{"formula": "LiSrBiTe", "sg": "I4/mmm, #139", "case": "wavelength: 633, thickness: 10", "xc": "PBE, for the best-conducting or the mean polarisation", "energy of the lowest plasmon for the best-conducting or the mean polarisation [eV]": 2.06}
{"formula": "Cd3Se", "sg": "P4/mmm", "case": "wavelength: 633, thickness: 10", "xc": "r2SCAN, for the best-conducting or the mean polarisation", "energy of the lowest plasmon for the best-conducting or the mean polarisation [eV]": 9.11}
{"formula": "Li2MgAl", "sg": "F-43m", "xc": "r2SCAN, for the best-conducting or the mean polarisation", "energy of the lowest plasmon for the best-conducting or the mean polarisation [eV]": 1.61}
{"formula": "Ca2Cd3", "sg": "P4/mbm, #127", "case": "wavelength: 633, thickness: 10", "xc": "PBE, for the best-conducting or the mean polarisation", "energy of the lowest plasmon for the best-conducting or the mean polarisation [eV]": 8.05}
{"formula": "Mg2Cd", "sg": "Pnma", "xc": "r2SCAN, for the best-conducting or the mean polarisation", "remark": "above a zero of ε1 at 0.97 eV that is too damped to count", "energy of the lowest plasmon for the best-conducting or the mean polarisation [eV]": 9.37}
{"formula": "Sr2Mg2Rh", "sg": "P4/nmm, #129", "xc": "r2SCAN, for the best-conducting or the mean polarisation", "energy of the lowest plasmon for the best-conducting or the mean polarisation [eV]": 7.27}
{"formula": "Pt4Ge", "sg": "Cmmm, #65", "case": "wavelength: 800, thickness: 10", "xc": "PBEsol, for the best-conducting or the mean polarisation", "remark": "above a zero of ε1 at 5.40 eV that is too damped to count", "energy of the lowest plasmon for the best-conducting or the mean polarisation [eV]": 23.09}
{"formula": "NaSrSn", "sg": "P63/mmc, #194", "xc": "r2SCAN+rVV10, for the best-conducting or the mean polarisation", "energy of the lowest plasmon for the best-conducting or the mean polarisation [eV]": 9.86}
{"formula": "CaSc2GaC", "sg": "P4/mmm, #123", "xc": "r2SCAN, for the best-conducting or the mean polarisation", "energy of the lowest plasmon for the best-conducting or the mean polarisation [eV]": 13.42}
{"formula": "Ca7Mg6Si14", "sg": "P6/mmm", "xc": "r2SCAN, for the best-conducting or the mean polarisation", "remark": "above a zero of ε1 at 1.06 eV that is too damped to count", "energy of the lowest plasmon for the best-conducting or the mean polarisation [eV]": 14.37}
{"formula": "RbTlCl", "sg": "Cmcm, #63", "xc": "r2SCAN+rVV10, for the best-conducting or the mean polarisation", "energy of the lowest plasmon for the best-conducting or the mean polarisation [eV]": 3.66}
{"formula": "SrZnAl", "sg": "Pnma", "xc": "r2SCAN, for the best-conducting or the mean polarisation", "energy of the lowest plasmon for the best-conducting or the mean polarisation [eV]": 11.63}
{"formula": "MgNi3Si7", "sg": "R-3c", "case": "wavelength: 350, thickness: 10", "xc": "PBEsol, for the best-conducting or the mean polarisation", "remark": "above a zero of ε1 at 0.81 eV that is too damped to count", "energy of the lowest plasmon for the best-conducting or the mean polarisation [eV]": 19.43}
{"formula": "Sc3SnB", "sg": "Pm-3m, #221", "xc": "r2SCAN+rVV10, for the best-conducting or the mean polarisation", "energy of the lowest plasmon for the best-conducting or the mean polarisation [eV]": 7.66}
{"formula": "ThPd2Si2", "sg": "I4/mmm, #139", "xc": "r2SCAN, for the best-conducting or the mean polarisation", "energy of the lowest plasmon for the best-conducting or the mean polarisation [eV]": 15.35}
{"formula": "PbNbS2", "sg": "P63/mmc", "xc": "r2SCAN+rVV10, for the best-conducting or the mean polarisation", "energy of the lowest plasmon for the best-conducting or the mean polarisation [eV]": 8.98}
{"formula": "Mg2Hg2In", "sg": "I4mm, #107", "case": "wavelength: 250, thickness: 10", "xc": "PBE, for the best-conducting or the mean polarisation", "energy of the lowest plasmon for the best-conducting or the mean polarisation [eV]": 9.36}
{"formula": "Au3InSb2", "sg": "P-62m", "xc": "r2SCAN+rVV10, for the best-conducting or the mean polarisation", "energy of the lowest plasmon for the best-conducting or the mean polarisation [eV]": 12.23}
{"formula": "La2H5", "sg": "R-3m, #166", "case": "wavelength: 633, thickness: 10", "xc": "r2SCAN+rVV10, for the best-conducting or the mean polarisation", "energy of the lowest plasmon for the best-conducting or the mean polarisation [eV]": 13.91, "photon energy at which transitions between bands give an ε2 of 1 for the best-conducting or the mean polarisation [eV]": 0.40}
{"formula": "Ra2Cd6As5", "sg": "R-3m", "xc": "r2SCAN+rVV10, for the best-conducting or the mean polarisation", "remark": "above a zero of ε1 at 0.91 eV that is too damped to count", "energy of the lowest plasmon for the best-conducting or the mean polarisation [eV]": 10.12}
{"formula": "Y2NiGa3", "sg": "P3m1, #156", "xc": "r2SCAN, for the best-conducting or the mean polarisation", "energy of the lowest plasmon for the best-conducting or the mean polarisation [eV]": 13.92}
{"formula": "Pd2GaAl", "sg": "Fm-3m, #225", "xc": "r2SCAN, for the best-conducting or the mean polarisation", "energy of the lowest plasmon for the best-conducting or the mean polarisation [eV]": 17.11}
{"formula": "Y4HgTe3", "sg": "Cmmm, #65", "xc": "r2SCAN+rVV10, for the best-conducting or the mean polarisation", "energy of the lowest plasmon for the best-conducting or the mean polarisation [eV]": 15.23}
{"formula": "SrCu2GeSb", "sg": "P4/nmm, #129", "case": "wavelength: 532, thickness: 10", "xc": "PBEsol, for the best-conducting or the mean polarisation", "remark": "above a zero of ε1 at 2.04 eV that is too damped to count", "energy of the lowest plasmon for the best-conducting or the mean polarisation [eV]": 13.75}
{"formula": "Li2AgSn2", "sg": "I41/amd", "case": "wavelength: 633, thickness: 10", "xc": "PBEsol, for the best-conducting or the mean polarisation", "remark": "above a zero of ε1 at 1.72 eV that is too damped to count", "energy of the lowest plasmon for the best-conducting or the mean polarisation [eV]": 11.83}
{"formula": "HfNi2Si2", "sg": "I4/mmm", "xc": "r2SCAN, for the best-conducting or the mean polarisation", "remark": "above a zero of ε1 at 1.93 eV that is too damped to count", "energy of the lowest plasmon for the best-conducting or the mean polarisation [eV]": 18.83}
{"formula": "Na3NiGe3", "sg": "Cmcm, #63", "case": "wavelength: 633, thickness: 10", "xc": "r2SCAN+rVV10, for the best-conducting or the mean polarisation", "remark": "above a zero of ε1 at 1.02 eV that is too damped to count", "energy of the lowest plasmon for the best-conducting or the mean polarisation [eV]": 13.82}
{"formula": "Mg5CdAs", "sg": "P4/mmm, #123", "xc": "r2SCAN+rVV10, for the best-conducting or the mean polarisation", "energy of the lowest plasmon for the best-conducting or the mean polarisation [eV]": 12.17}
{"formula": "TlPm2I2", "sg": "R-3m, #166", "xc": "r2SCAN, for the best-conducting or the mean polarisation", "remark": "above a zero of ε1 at 0.49 eV that is too damped to count", "energy of the lowest plasmon for the best-conducting or the mean polarisation [eV]": 14.99}
{"formula": "Hf4C3Cl2", "sg": "P-3m1", "xc": "r2SCAN+rVV10, for the best-conducting or the mean polarisation", "energy of the lowest plasmon for the best-conducting or the mean polarisation [eV]": 21.84}
{"formula": "SrAu2Al2", "sg": "I4/mmm, #139", "xc": "r2SCAN, for the best-conducting or the mean polarisation", "energy of the lowest plasmon for the best-conducting or the mean polarisation [eV]": 9.09}
{"formula": "NaZr3AsS4", "sg": "P3m1, #156", "xc": "r2SCAN+rVV10, for the best-conducting or the mean polarisation", "remark": "above a zero of ε1 at 1.28 eV that is too damped to count", "energy of the lowest plasmon for the best-conducting or the mean polarisation [eV]": 19.05}